Calculated properties

optB88-vdW//r2SCAN+rVV10 predicts that the reaction N-H* + MoO2Cl2 → N-MoO2Cl* + HCl at a full inhibitor layer of 1,2,4-triazole (bound by triazole + NH2* → C2H2N3* + NH3; 3.4 per nm²) on NH2/NH-terminated amorphous Si3N4 (4.3 NH2/nm², 4.3 NH/nm²) (in-plane cell area 1.16 nm²) (remark: not checked against measurements; its edge-sharing tetrahedra may be unusually reactive; one patch of a glass that a learned potential made; the slab has a lower form) has an apparent activation energy relative to the separated reactants of 0.45 eV and a surface reaction barrier starting from the adsorbed state of 1.73 eV.

HSE06-D3(BJ)//r2SCAN+rVV10 predicts that the reaction HfCl4 → HfCl3* + Cl* at a full inhibitor layer of butanethiol (bound by BuSH → C4H9S* + H*; 0.7 per nm²) on dried amorphous SiO2, with strained, exposed Si and 1.4 free OH per nm² (1.45 nm² cell) (remark: not checked against measurements; from a constrained structure, not a true saddle; one patch of a glass that a learned potential made; the slab has a lower form) has an apparent activation energy relative to the separated reactants of -1.09 eV, a surface reaction barrier starting from the adsorbed state of 0.02 eV and a transition-state destabilization by the inhibitor (positive if raised), inhibited minus uninhibited surface at their respective best sites of 0.00 eV.

rev-vdW-DF2//r2SCAN+rVV10 predicts that the reaction HfCl4 → HfCl3* + Cl* at a full inhibitor layer of butylamine (bound by BuNH2 → C4H10N* + ½ H2; 6.1 per nm²) on pristine Cu(111) (in-plane cell area 1.48 nm²) (remark: not checked against measurements; an inhibitor lifts off the surface, over an unknown barrier; from a constrained structure, not a true saddle; includes a rearrangement of the surface; the inhibitors move aside, over an unknown barrier) has an apparent activation energy relative to the separated reactants of 0.37 eV, a surface reaction barrier starting from the adsorbed state of 0.63 eV and a transition-state destabilization by the inhibitor (positive if raised), inhibited minus uninhibited surface at their respective best sites of 1.01 eV.

optB88-vdW//r2SCAN+rVV10 gives the reaction Hf(NMe2)4 → C8H23HfN4* + H* (by C-H scission; Hf(NMe2)4 = tetrakis(dimethylamido)hafnium) at a full inhibitor layer of hexanethiol (bound by HexSH → C6H13S* + ½ H2; 6.1 per nm²), less one molecule per cell, on pristine W(110) (in-plane cell area 1.48 nm²) (remark: not checked against measurements; from a constrained structure, not a true saddle; the inhibitors move aside, over an unknown barrier; the reference layer relaxed to a lower form) an apparent activation energy relative to the separated reactants of 5.31 eV, a surface reaction barrier starting from the adsorbed state of 6.34 eV and a transition-state destabilization by the inhibitor (positive if raised), inhibited minus uninhibited surface at their respective best sites of 8.24 eV.

optB88-vdW//r2SCAN+rVV10 predicts that the reaction Ru(EtCp)2 → C14H17Ru* + H* (by C-H scission, on the surface's metal atoms; Ru(EtCp)2 = bis(ethylcyclopentadienyl)ruthenium) on 0.25 ML O(hcp)/Ru(0001) in the (2×2) phase (in-plane cell area 1.01 nm²) (remark: r2SCAN+rVV10 missed its lab check on barriers) has an apparent activation energy relative to the separated reactants of -0.94 eV.

optB88-vdW//r2SCAN+rVV10 predicts that the reaction Hf(NMe2)4 → HfC8H24N4(H)* (in which the surface's O-H bond parts, with what it took from the surface in brackets; Hf(NMe2)4 = tetrakis(dimethylamido)hafnium) at a full inhibitor layer of trimethoxy(phenyl)silane (bound by SiPh(OMe)3 + H* → SiC8H11O2* + CH4O; 2.5 per nm²), less one molecule per cell, on amorphous HfO2 surface bearing 6.7 OH groups per nm² (in-plane cell area 1.19 nm²) (remark: not checked against measurements; one patch of a glass that a learned potential made; the reference layer relaxed to a lower form) has an apparent activation energy relative to the separated reactants of -0.77 eV, a surface reaction barrier starting from the adsorbed state of 0.48 eV and a transition-state destabilization by the inhibitor (positive if raised), inhibited minus uninhibited surface at their respective best sites of 1.51 eV.

r2SCAN+rVV10 gives the reaction Mo(CO)6 → Mo(CO)5* + CO at a full inhibitor layer of butanoic acid (bound by nPrCOOH + OH* → C4H7O2* + H2O; 4.5 per nm²), less one molecule per cell, on amorphous Al2O3 with 7.2 OH per nm² (1.11 nm² cell) (remark: not checked against measurements; an unconfirmed saddle; one patch of a glass that a learned potential made; the reference layer relaxed to a lower form; the slab has a lower form) an apparent activation energy relative to the separated reactants of 1.08 eV and a surface reaction barrier starting from the adsorbed state of 1.98 eV.

rev-vdW-DF2 on r2SCAN+rVV10 geometries gives the reaction Si-O + HF → Si-F + H-O of one molecule with one Si-O bond in phosphosilicate glass (P/Si molar ratio 0.125, simulated as Si32P4O74) (single typical site: bond length 1.61 Å, Si under attack with 4 O neighbors, departing O with 2 Si neighbors and a bond angle of 162°) (remark: barely checked against measurements; the glass is a bond-switching model; probably about 0.2 eV too low, to judge by coupled cluster on molecules; a higher saddle may lie on the way) a TS energy (relative to the isolated molecule and bare glass) of 1.23 eV and an activation energy relative to the molecule's lowest-energy state next to the bond of 1.89 eV.

r2SCAN+rVV10 gives the reaction Ru(tmm)(CO)3 → Ru(tmm)(CO)2* + CO (Ru(tmm)(CO)3 = tricarbonyl(trimethylenemethane)ruthenium) at a full inhibitor layer of 3-hexyne (bound by hexyne + H* → C6H11*; 2.7 per nm²), less one molecule per cell, on amorphous TiO2 with 4.1 OH per nm² (1.46 nm² cell) (remark: not checked against measurements; an unconfirmed saddle; one patch of a glass that a learned potential made) an apparent activation energy relative to the separated reactants of 0.94 eV, a surface reaction barrier starting from the adsorbed state of 1.66 eV and a transition-state destabilization by the inhibitor (positive if raised), inhibited minus uninhibited surface at their respective best sites of -0.04 eV.

rev-vdW-DF2 on r2SCAN+rVV10 geometries gives the reaction B-O + HF → B-F + H-O of one molecule with one B-O bond in BPSG with an atomic ratio B:P:Si = 3:2:14 (modeled as Si28B6P4O75) (minimum encountered when sampling such bonds) (remark: barely checked against measurements; the glass is a bond-switching model; probably about 0.2 eV too low, to judge by coupled cluster on molecules; the molecule may have easier ways to react; the attacked bond doesn't fully break) a TS energy (relative to the isolated molecule and bare glass) of 0.60 eV.

r2SCAN+rVV10 gives the reaction [C5H7O2]* + MoO2Cl2 → Cl* + [C5H7O2]MoO2Cl* at a full inhibitor layer of acetylacetone (enol) (bound by Hacac + OH* → C5H7O2* + H2O; 3.0 per nm²), less one molecule per cell, on hydroxylated ZrO2(-111) in the monoclinic phase, with 4.5 bridging OH/nm² (in-plane cell area 1.33 nm²) (remark: not checked against measurements; the reference layer relaxed to a lower form) an apparent activation energy relative to the separated reactants of -0.26 eV, a surface reaction barrier starting from the adsorbed state of 1.13 eV and an energy change of reaction from isolated reactants to adsorbed products of -0.69 eV.

r2SCAN+rVV10 predicts that the reaction Ru(EtCp)2 → C14H17Ru* + H* (by C-H scission; Ru(EtCp)2 = bis(ethylcyclopentadienyl)ruthenium) at a full inhibitor layer of aniline (bound by aniline → C6H6N* + ½ H2; 2.6 per nm²) on pristine Mo(110) (in-plane cell area 1.54 nm²) (remark: not checked against measurements; an unconfirmed saddle) has an apparent activation energy relative to the separated reactants of 1.80 eV, a surface reaction barrier starting from the adsorbed state of 2.61 eV and a transition-state destabilization by the inhibitor (positive if raised), inhibited minus uninhibited surface at their respective best sites of 4.89 eV.

r2SCAN+rVV10 predicts that the reaction MoCl5 → MoCl4* + Cl* at a full inhibitor layer of ethanol (bound by EtOH + OH* → C2H5O* + H2O; 4.7 per nm²) on amorphous Ta2O5 surface bearing 4.7 OH groups per nm² (in-plane cell area 1.27 nm²) (remark: not checked against measurements; an unconfirmed saddle; one patch of a glass that a learned potential made; the slab has a lower form) has an apparent activation energy relative to the separated reactants of -0.36 eV and a surface reaction barrier starting from the adsorbed state of 0.19 eV.

r2SCAN+rVV10 predicts that the reaction Si-H* + MoOCl4 → Si-MoOCl3* + HCl (ligand exchange on a hydrogen-ended surface) on H-covered Si(100)-(2×1) at 1 ML (one H per dimer atom) (in-plane supercell area 1.18 nm²) (remark: not checked against measurements; a higher saddle may lie on the way; the path was followed in a higher electronic state) has a TS energy vs. separated reactants of 0.34 eV and a reverse activation energy from the adsorbed products of 0.43 eV.

r2SCAN+rVV10 gives the reaction [C4H4N]* + Ru(EtCp)2 → EtCp* + [C4H4N]Ru(EtCp)* (Ru(EtCp)2 = bis(ethylcyclopentadienyl)ruthenium) at a full inhibitor layer of pyrrole (bound by pyrrole → C4H4N* + ½ H2; 3.9 per nm²) on bare (100) face of TiN (in-plane cell area 1.78 nm²) (remark: not checked against measurements; from a constrained structure, not a true saddle; the constraint may raise the top) an apparent activation energy relative to the separated reactants of 2.05 eV and a surface reaction barrier starting from the adsorbed state of 2.55 eV.

r2SCAN+rVV10 predicts that the reaction B-C + NH3 → B-NH2 + H-C of one molecule with one B-C bond in a-SiBCN containing 8 at.% H (Si28B24N54C8H10 cell) (typical-bond average, N = 3) (remark: barely checked against measurements; the glass is a bond-switching model; this glass's gap and easiest reactions may be those of defects; probably about 0.2 eV too low, to judge by coupled cluster on molecules) has a TS energy (relative to the isolated molecule and bare glass) of 1.79 eV.

r2SCAN+rVV10 gives the reaction O-H* + Ru(tmm)(CO)3 → O-Ru(CO)3(tmm·H)* (Ru(tmm)(CO)3 = tricarbonyl(trimethylenemethane)ruthenium) at a full inhibitor layer of butanethiol (bound by BuSH + OH* → C4H9S* + H2O; 5.2 per nm²), less one molecule per cell, on amorphous InGaZnO4 with 6.9 OH per nm² (1.16 nm² cell) (remark: not checked against measurements; a higher saddle may lie on the way; from a constrained structure, not a true saddle; one patch of a glass that a learned potential made; the slab has a lower form) an apparent activation energy relative to the separated reactants of 2.51 eV, a surface reaction barrier starting from the adsorbed state of 3.00 eV and a transition-state destabilization by the inhibitor (positive if raised), inhibited minus uninhibited surface at their respective best sites of 2.22 eV.